Calculated properties

DFT-r2SCAN gives Al3 Ga1 In2 N6 (P31m) a mass density of 5.267 g/cc, an average distance from each atom to its closest neighbor of 1.936 Å, a unit cell dimension a of 5.642 Å, a c of 5.309 Å, a Ga–neighbour distance averaged over the 4 closest atoms of 1.927 Å and an In–neighbour distance averaged over the 4 closest atoms of 2.121 Å.

DFT-r2SCAN predicts that TaNbC2 (P4/mmm) has a mass density of 11.06 g/cc, an average distance from each atom to its closest neighbor of 2.236 Å, a Ta–neighbour distance averaged over the 6 closest atoms of 2.236 Å and a Nb–neighbour distance averaged over the 6 closest atoms of 2.236 Å.

DFT-PBEsol predicts that O4 Si1 Zr1 (P2) has a mass density of 3.014 g/cc, an average distance from each atom to its closest neighbor of 1.714 Å, a unit cell dimension a of 5.606 Å, a cell parameter along the b axis of 5.793 Å, a c of 9.456 Å and a β (conventional cell) of 99.35 deg. As measured, O4 Si1 Zr1 (phase not stated) has a density of 4.68 g/cm³.

DFT (LDA) gives Cs4BaNa7 (P-3m1) a mass density of 2.260 g/cc, an average distance from each atom to its closest neighbor of 3.917 Å, a unit cell dimension a of 7.646 Å, a c of 12.04 Å, a Ba–neighbour distance averaged over the 6 closest atoms of 3.852 Å and a Na–neighbour distance averaged over the 6 closest atoms of 3.785 Å.

DFT-PBEsol predicts that Zr3Al (Pm-3m) has a mass density of 6.145 g/cc, an average distance from each atom to its closest neighbor of 3.063 Å, a unit cell dimension a of 4.331 Å, a Zr–neighbour distance averaged over the 12 closest atoms of 3.063 Å and an Al–neighbour distance averaged over the 12 closest atoms of 3.063 Å. In experiments on Zr3Al (Pm-3m), the density is 5.971 g/cm³ (X-ray density) and a = 4.37 Å (L1_2).

DFT-PBE predicts that In1 N3 Zr2 (Immm) has a mass density of 7.462 g/cc, an average distance from each atom to its closest neighbor of 2.312 Å, a unit cell dimension a of 3.262 Å, a cell parameter along the b axis of 4.623 Å, a c of 10.02 Å and a Zr–neighbour distance averaged over the 6 closest atoms of 2.321 Å.

DFT-PBEsol gives Au1 Pt1 (P4/mmm) a mass density of 20.42 g/cc, an average distance from each atom to its closest neighbor of 2.809 Å, a Pt–neighbour distance averaged over the 12 closest atoms of 2.825 Å and an Au–neighbour distance averaged over the 12 closest atoms of 2.825 Å.

DFT-PBEsol predicts that Al1 Ga1 In1 O6 Sc1 (R3) has a mass density of 5.527 g/cc, an average distance from each atom to its closest neighbor of 1.953 Å, a unit cell dimension a of 5.127 Å, a c of 13.95 Å, a Ga–neighbour distance averaged over the 6 closest atoms of 2.014 Å and an Al–neighbour distance averaged over the 6 closest atoms of 1.934 Å.

DFT-PBEsol gives Ca1 Cd4 Sb4 Sr1 (P3̄m1) a mass density of 6.137 g/cc, an average distance from each atom to its closest neighbor of 2.946 Å, a unit cell dimension a of 4.674 Å, a c of 15.23 Å, a Sr–neighbour distance averaged over the 6 closest atoms of 3.321 Å and a Ca–neighbour distance averaged over the 6 closest atoms of 3.218 Å.

DFT-PBEsol predicts that ordered Al₀.₇₅In₀.₂₅Sb (Pm3̄m) has a mass density of 5.827 g/cc, an average distance from each atom to its closest neighbor of 2.897 Å, a unit cell dimension a of 5.795 Å, an In–neighbour distance averaged over the 6 closest atoms of 2.897 Å and an Al–neighbour distance averaged over the 6 closest atoms of 2.897 Å.

DFT-PBE gives Hf1 O9 Sr3 Ti2 (P3̄m1) a mass density of 5.861 g/cc, an average distance from each atom to its closest neighbor of 2.139 Å, a unit cell dimension a of 5.662 Å, a c of 6.951 Å and a Sr–neighbour distance averaged over the 12 closest atoms of 2.834 Å.

DFT-r2SCAN predicts that Cu3 La1 Pt2 (P6/mmm) has a mass density of 11.82 g/cc, an average distance from each atom to its closest neighbor of 2.677 Å, a unit cell dimension a of 5.245 Å, a c of 4.244 Å, a Cu–neighbour distance averaged over the 6 closest atoms of 2.612 Å and a Pt–neighbour distance averaged over the 6 closest atoms of 2.607 Å.

DFT-PBEsol gives ordered Ta₀.₅Nb₀.₅N (P321) a mass density of 11.18 g/cc, an average distance from each atom to its closest neighbor of 2.073 Å, a unit cell dimension a of 5.182 Å, a c of 5.783 Å, a Ta–neighbour distance averaged over the 3 closest atoms of 2.110 Å and a Nb–neighbour distance averaged over the 3 closest atoms of 2.112 Å.

DFT-PBE gives Br1 Ca2 Cl5 Cs2 (I4/mmm) a mass density of 2.981 g/cc, an average distance from each atom to its closest neighbor of 2.974 Å, a unit cell dimension a of 7.722 Å, a c of 11.27 Å, a Br–neighbour distance averaged over the 2 closest atoms of 2.892 Å and a Cl–neighbour distance averaged over the 2 closest atoms of 2.733 Å.

DFT-PBE predicts that Al3 Co2 In1 Mn2 (Fmmm) has a mass density of 6.652 g/cc, an average distance from each atom to its closest neighbor of 2.574 Å, a unit cell dimension a of 5.881 Å, a cell parameter along the b axis of 8.452 Å, a c of 8.508 Å and an Al–neighbour distance averaged over the 8 closest atoms of 2.580 Å.

DFT-PBE predicts that O10 Ti1 V1 W2 (Pmm2) has a mass density of 6.050 g/cc, an average distance from each atom to its closest neighbor of 1.837 Å, a unit cell dimension a of 3.723 Å, a cell parameter along the b axis of 7.359 Å, a c of 6.277 Å and a Ti–neighbour distance averaged over the 4 closest atoms of 1.958 Å.